Simulation summary

HSE06 hybrid DFT run on one C atom replacing Si in the vicinity of the SiO2/4H-SiC(1-100) interface, interface 1, 2.8 Å deep in SiC (4H polytype), site with C coordination number 4 (remark: one site in one model; not converged with the cell's size; this method missed its lab check) finished: effective correlation energy U (charge -1) = -0.13 eV
scalar-relativistic MP2 run on Tc + Sb system (two neutral atoms in free space), classical trajectories on the repulsive branch of the lowest potential curve found, at the stated c.m. energy (remark: not checked against measurements; less sure, as one determinant describes the pair poorly) finished: momentum-transfer cross section (at 100 eV) = 5.37 Å²
r2SCAN+rVV10 run on m-Hf0.5Zr0.5O2 (001) slab in vacuum (P21/c, 8 cation layers), alternating Hf and Zr planes, 2 O per surface per 27 Å² cell replaced by 2 F each (remark: not checked against measurements) finished: surface energy (mean of both faces, relative to the crystal and free HF and H2O at 0 K) = -0.96 J/m², energy relative to the bulk monoclinic (P21/c) phase and free HF and H2O at 0 K = -198.2 meV per cation, energy of the crystal that it was cut from relative to the bulk monoclinic (P21/c) phase = 0.4 meV per cation, energy change from the bare film (per O replaced by 2 F, taking up HF and giving off H2O, negative if favorable) = -2.398 eV, magnitude of the difference between its faces' vacuum levels = 0.08 eV, change in ionisation energy from the bare film (from the bulk band edge, mean of both faces) = 1.76 eV
rev-vdW-DF2 run on reaction Mo(N(CH3)2)4* → Mo(N(CH3)2)3* + N(CH3)2* on Mo(110) precovered with 4.6 NH per nm², supercell area of 1.75 nm² finished: Mo-N distance in the transition state (breaking bond) = 2.90 Å, magnitude of the transition state's imaginary frequency (rigid slab) = 70 cm-1, net Bader charge on the adsorbate in the transition state = -1.02 e, zero-point correction to the forward barrier = 0.02 eV
HISS run on beta-silicon nitride, N interstitial, net spin moment: 1 μB for charge +2, 0 μB for charge +1 finished: mass-weighted displacement ΔQ between the charge states (+2/+1) = 3.22 amu^½ Å, largest displacement of an atom between the charge states (+2/+1) = 0.37 Å
rev-vdW-DF2 run on trisilylamine adsorbed on bare C54-TiSi2(001), undissociated, 0.64 molecules/nm² (remark: the thin slab distorts; the surface is metastable, as it has a lower form; at best metastable, as a reacted form is lower in r2SCAN+rVV10; a bond of the surface opens) finished: shortest bond from adsorbate Si to surface Ti = 2.63 Å
r2SCAN meta-GGA run on In-Ga-Zn oxide (amorphous, 3:1:1 metal atomic ratio), Zn atom (bonded to 4 O; 3.74 Å from the defect) at an O vacancy holding one H (charge -1; as H on metal; the missing O was bonded to 3 In and 1 Ga; nearest metals Ga at 1.7 Å, In at 2.4 Å, In at 2.6 Å, In at 2.9 Å and In at 3.4 Å) (remark: not checked against measurements; a learned potential made the glass; it may ionize in a larger cell; metals trap two of the electrons, and in HSE06 such forms are almost never as stable as charge +1; includes a lasting rearrangement of the glass; without the cell's charged background, about 0.2 eV higher per unit of positive charge; with the core hole its sign may differ) finished: initial-state Zn 1s binding-energy shift (relative to its element's mean in the defect-free film) = -0.20 eV, initial-state Zn 1s binding-energy shift (relative to the same atom without the defect) = -0.08 eV
DD-PBE0 on HSE06 geometries run on diamond cubic Si (Fd-3m), interstitial Nb, charge 0, spin 1/2, about C3v symmetry, nucleus: Si with 4 Si at 2.35 to 2.48 Å and 1 Nb at 2.74 Å, 2.74 Å from the atom with the most spin, mean of 3 alike (remark: sensitive to the k-mesh) finished: net spin on the atom (in its Voronoi cell) = 0.069 electrons
r2SCAN meta-GGA run on Co adatom on Si-terminated fluorite CoSi2(111), most stable termination, unreconstructed (remark: not checked against measurements; the vibrations may not be converged with the k-points; a lower form of the defect may exist; the vibrations' electronic state is unsure; this ideal face wouldn't be stable in equilibrium) finished: Vineyard attempt frequency = 1.4 THz
LAK ΔSCF on r2SCAN geometries run on TiN(001)/m-HfO2(010)/TiN(001) stack, added Ti atom (bonded to 5 O at 1.79 to 2.16 Å; 3.3 Å into the monoclinic HfO2(010) from the electrode's outer plane) at Ti on Hf's site (3.3 Å into the monoclinic HfO2(010) from the electrode's outer plane) in a stack (remark: atoms' shifts narrowly missed their lab check; one small model of the interface; the stack has a lower, rebuilt form; includes a wider rearrangement of the stack; a final state screened by an electron from the metal, up to 1 eV under the poorly screened one) finished: core-level Ti 2p3/2 binding energy (from the Fermi level, calibrated to one measured line) = 456.35 eV, core-level Ti 2p binding-energy shift (relative to the mean line inside the electrode without the defect) = 1.39 eV
r2SCAN+rVV10 run on hydroxylated hexagonal La2O3(0001), with 10.0 OH per nm², reaction O-H* + O-Hf(NMe2)3* → (O)2Hf(NMe2)2* + HNMe2 (later ligand exchange; following O-H* + Hf(NMe2)4 → O-Hf(NMe2)3* + HNMe2; the grafted Hf is bonded to one O and two OH of the surface), 1.20 nm² cell finished: Bader charge of the reacting O atom at the transition state = -1.36 e, Bader charge of the reacting H atom at the transition state = 0.55 e, Bader charge of the reacting Hf atom at the transition state = 2.60 e, Bader charge of the reacting N atom at the transition state = -1.23 e
DFT (PBEsol) run on amorphous Pt2Si (a-Pt2Si), rapidly cooled from the liquid state (remark: even the perfect host changes shape in PBEsol, so it may not keep this structure; a learned potential made the glass) finished: shortest distance from Si to the nearest Si = 2.70 Å, shortest distance from Si to the nearest Pt = 2.30 Å, shortest distance from Pt to the nearest Pt = 2.62 Å
PBEsol ΔSCF on r2SCAN geometries run on alpha-alumina, interstitial H atom, charge +1, atom: Al with 6 O at 1.77 to 2.18 Å, 2.0 Å from the defect (remark: such values missed their lab check, which had only other elements) finished: core-level Al 2p binding-energy shift (relative to the perfect crystal) = 0.69 eV
LAK on r2SCAN geometries run on a-InGaZnO4 (low density, 5.24 g/cc), Zn atom (bonded to 4 O; 2.71 Å from the defect) at an O vacancy holding one H (charge +1; as H on metal; the missing O was bonded to 1 In, 1 Ga and 1 Zn; nearest metals Zn at 1.9 Å, In at 2.2 Å, Zn at 2.7 Å, Ga at 2.9 Å and In at 3.2 Å) (remark: such values missed their lab check; a learned potential made the glass) finished: quadrupole coupling C_Q of ⁶⁷Zn = 21.5 MHz
rev-vdW-DF2 run on atomic O adsorbed on bare TiN(111), ending in Ti, coverage of 1.08 nm⁻² finished: shortest bond from adsorbate O to surface Ti = 1.97 Å
B2GP-PLYP-D3(BJ)//ωB97X-D3(BJ) run on dissociative attachment process e + BOCl → O⁻ + BCl in the gas phase (remark: not checked against measurements) finished: thermochemical threshold energy at 0 K = 6.90 eV
r2SCAN-D4//ωB97X-D3(BJ) run on the gas-phase dissociation SnCl3(OSiMe3) → SnCl2(OSiMe3) + Cl (remark: not checked against measurements) finished: bond dissociation energy at 0 K = 3.53 eV
transition-state theory on optB88-vdW//r2SCAN+rVV10 run on amorphous HfO2 with 6.7 OH per nm², reaction O-H* + SiMe3(OMe) → O-SiMe3* + MeOH (SiMe3(OMe) = methoxytrimethylsilane), 1.19 nm² cell, gas at 10 Pa (remark: r2SCAN+rVV10 missed its lab check on sticking probabilities; one patch of a glass that a learned potential made) finished: Arrhenius activation energy of the reaction from the adsorbed state (250 °C) = 1.11 eV, log10 of the rate constant of the reaction from the adsorbed state in s⁻¹ (250 °C) = 1.0, log10 of the reverse rate constant in s⁻¹ (250 °C) = 3.4, log10 of the reaction probability per collision (250 °C) = -6.1
r2SCAN on r2SCAN+rVV10 geometries run on α-cristobalite SiO2(101) with 4.9 single silanols per nm², adsorbed product of the step O-H* + SiH2I2 → O-SiH2I* + HI, coverage 0.61 per nm² (remark: the product may have lower forms) finished: shift of the vacuum level by the adsorbate (relative to the adsorbate-free surface) = -0.15 eV
harmonic transition-state theory on optB88-vdW//rev-vdW-DF2 run on reaction NbCp(CO)4* → NbCp(CO)3* + CO* on Si-terminated NbSi2(10-12) (remark: the same calculation in rev-vdW-DF2 missed its lab check on barriers; the surface itself rearranges) finished: log10 of the backward rate constant in s⁻¹ (300 °C, per site at unit coverages) = -2.6
r2SCAN + a Boltzmann size-effect model run on cubic Li2PdGa (F-43m, No. 216), (111)-oriented single crystal, current direction [10-1], completely diffuse boundary scattering at the surfaces (remark: not checked against measurements; its bulk resistivity comes from a calculation that missed its lab check) finished: square-wire resistivity at 295 K (5 nm wide) = 25.1 μΩ cm, square-wire resistivity at 295 K (10 nm wide) = 16.7 μΩ cm, square-wire resistivity at 295 K (20 nm wide) = 12.5 μΩ cm
rev-vdW-DF2 run on Al(MeCp)(CH3) adsorbed on Al/Sc-terminated Al3Sc(111) finished: shortest bond from adsorbate Al to surface Al = 2.60 Å, shortest bond from adsorbate Al to surface Sc = 2.84 Å, shortest bond from adsorbate C to surface Sc = 2.77 Å, longest Al-C bond length within the adsorbate = 2.08 Å, longest C-C bond length within the adsorbate = 1.49 Å
binary-encounter-Bethe (BEB) theory on Hartree-Fock orbitals with an ωB97M-V threshold run on gaseous Ni(CO)2(py), name: dicarbonyl(pyridine)nickel (remark: not checked against measurements; its ionization threshold is unsure; Hartree-Fock's electronic state may differ from DFT's) finished: electron-impact ionization rate coefficient (Maxwellian electrons, kT = 2 eV) = 6e-16 m³/s, electron-impact ionization rate coefficient (Maxwellian electrons, kT = 3 eV) = 3.6e-15 m³/s, electron-impact ionization rate coefficient (Maxwellian electrons, kT = 5 eV) = 2.1e-14 m³/s, electron-impact ionization rate coefficient (Maxwellian electrons, kT = 10 eV) = 1.1e-13 m³/s
PBEsol on rescaled r2SCAN geometries run on one oxygen atom introduced into the amorphous Ru70Ta30 structure, in one cell, at the highest saddle of the easiest endless path, with nearby atoms Ru 1.99, Ru 2.03, Ru 2.04, Ta 2.16, Ta 2.65 Å away, without zero-point energy (remark: not checked against measurements; for H in metallic glasses such barriers are mostly above the measured ones; a learned potential made the glass) finished: activation energy of permeation (per atom, from triplet O2 gas) = -0.72 eV
ωB97X-D3(BJ) run on gas-phase silyl group transfer between SiH2I2 and SiH4 producing SiH3SiHI2 and H2 finished: reaction entropy at 298 K and 1 bar = -11.7 J/(mol K), zero-point contribution to the reaction enthalpy = -11.2 kJ/mol
r2SCAN molecular dynamics run on Si0.5Ge0.5(100), with OH on each dimer's Si and H on its Ge, on alternate sides of the row, recoil ejection of OH from the surface, 1.22 nm² cell, 0 K, one simulation of a 5.792 eV kick along the outward normal to the whole OH unit, which is anchored by 1 O-Si bond and whose O sits 0.57 Å below the top atom finished: largest displacement in the slab (as the OH comes clear) = 0.46 Å
DFT (PBEsol) run on (22-47)[1-100] symmetric tilt grain boundary in hcp Ru (remark: not checked against measurements) finished: work of separation = 5.27 J/m²
DD-PBE0 run on Cl_O in a-Ga2O3, site: O, original coordination: 3 Ga (1.86, 1.86, 1.91 Å), Fermi level: CBM, reference states: ½Cl2 and ½O2 (remark: a learned potential made the glass; not checked against measurements; one site in one model; the ion has left its site, so it's more like an interstitial near a neutral vacancy; includes a lasting rearrangement of the glass) finished: formation energy (charge -1) = 3.42 eV
RPBE ΔSCF on r2SCAN+rVV10 geometries run on bare NiSi(010), in the setting Pnma, whose b is the shortest axis, surface Ni atom (bonded to H and 4 Si; 0.1 Å above the adsorbate-free surface's top heavy atom; one of 2 alike) beside reacted SiH(NMe2)3 (split into C6H18N3Si (on Si) and H (on Ni)), coverage 0.89 per nm² (remark: its lab check passed, but had no case like this; the thin slab distorts; the surface is metastable, as it has a lower form; its calibration, in a metal, may not carry over; other products may be lower) finished: core-level Ni 2p3/2 binding energy (from the Fermi level, calibrated to one measured line) = 853.06 eV
transition-state theory on HSE06-D3(BJ)//r2SCAN+rVV10 run on Cu2O(100) with bridging OH at an areal density of 5.6/nm², standing in for copper's native oxide, reaction Ru(EtCp)(NC4H4) → Ru(NC4H4)* + EtCp* (Ru(EtCp)(NC4H4) = (ethylcyclopentadienyl)(pyrrolyl)ruthenium), supercell area 1.43 nm², p_gas = 10 Pa (remark: r2SCAN+rVV10 missed its lab check on sticking probabilities; the product can fall back, so it assumes a further step that takes 1 s; with estimated vibrations) finished: log10 of the net rate per site in s⁻¹, ignoring competing reactions (150 °C) = -32.6, log10 of the net rate per site in s⁻¹, ignoring competing reactions (250 °C) = -27.9, log10 of the net rate per site in s⁻¹, ignoring competing reactions (350 °C) = -25.7, log10 of the net rate per site in s⁻¹, ignoring competing reactions (450 °C) = -24.2
RPBE//rev-vdW-DF2 run on F atom transfer from adsorbed SiClF3 to the Si-terminated TaSi2(10-12) surface, leaving SiClF2* (remark: not checked against measurements) finished: reaction energy (each species adsorbed separately) = -0.10 eV
r2SCAN+rVV10 run on Sn interstitial within a freestanding 1T-SnS2 monolayer (remark: the same atoms are lower as another defect; not checked against measurements) finished: binding energy of the free neutral atom to the sheet (positive if bound) = 1.19 eV